Formula	Symmetry	System	Theory	Result
trigonal NdCdOBr3	P-3m1	temperature: 300	Boltzmann equation in r²SCAN+rVV10	direction-averaged lattice contribution to the thermal conductivity at 300 K from Boltzmann transport theory at the r2SCAN level 3.55 W m-1 K-1; mean fractional phonon linewidth at T = 300 K from r²SCAN Boltzmann transport calculations 2.9 %; Wigner coherence term as a fraction of the total lattice thermal conductivity at 300 K (r2SCAN, Boltzmann transport) 4 %
tetragonal YOCl	P4/nmm	-	DD-r²SCANH with spin-orbit coupling	computed bandgap energy 7.64 eV
hexagonal Ba3SnO	P63/m	element: Ba	PBEsol, harmonic	PBEsol frequency of the lowest zone-center optical mode (imaginary shown as negative) 31 cm-1; highest Γ-point phonon frequency without LO-TO splitting (PBEsol) 343 cm-1; minimum phonon wavenumber over wave vectors that double the unit cell (DFT-PBEsol, negative when imaginary) 23 cm-1; GGA-PBEsol frequency of the leading phonon instability (negative, 0 if absent) 0 cm-1; maximum phonon frequency (PBEsol) 345 cm-1; mean vibrational frequency calculated with the PBEsol functional 108 cm-1
cubic double perovskite Ba2ScTaO6	-	-	HSE06+D3	heat of formation -3.44 eV per atom
orthorhombic Ga9Sb7H2Te2	Amm2	-	r²SCAN with spin-orbit coupling	r2SCAN spin splitting at the valence band maximum 19 meV; Rashba spin-orbit coupling strength at the top of the valence band in r2SCAN 1.00 eV Å; r2SCAN share of the spin texture along one axis near the VBM 100 %; overall uniaxial spin fraction at the valence band maximum in r²SCAN 100 %; r²SCAN spin-splitting energy ΔE at the CBM 4 meV
orthorhombic CsVO3	Pbcm	-	G₀W₀@r²SCAN (with r²SCAN's spin-orbit coupling added)	smallest direct bandgap in single-shot GW (G₀W₀) with spin–orbit effects 5.65 eV; computed minimum direct gap minus fundamental gap from G0W0 with spin-orbit coupling 0.02 eV
La2PSe	R-3m	-	r²SCAN+rVV10	V/N 27.9 Å3/atom
tetragonal In2SbTe	P4/mmm	-	r²SCAN, from the optical spectrum	Drude plasma frequency 5.97 eV